formula	symmetry	method	result
AgBO₂ (silver metaborate)	C2/m, #12	DFT-HSE06	electronic permittivity 3.25; refractive index 1.80; birefringence 0.077; reflectance below the gap 0.082; electronic polarisability 5.02 Å³ per formula unit
K₃(HF)₂(HSO₄)(SO₄)	C2, #5	DFT-HSE06	electronic permittivity 2.08; refractive index 1.44; birefringence 0.010; reflectance below the gap 0.033; electronic polarisability 15.4 Å³ per formula unit
SnTa₃(PO₄)₆	R3, #146	PBEsol+U	electronic permittivity 3.42; ionic permittivity 7.35; refractive index 1.85; birefringence 0.028; reflectance below the gap 0.089; electronic polarisability 52.0 Å³ per formula unit
HfVO₄	C2/m, #12	DFT-HSE06	electronic permittivity 4.18; refractive index 2.04; birefringence 0.100; reflectance below the gap 0.118; electronic polarisability 9.57 Å³ per formula unit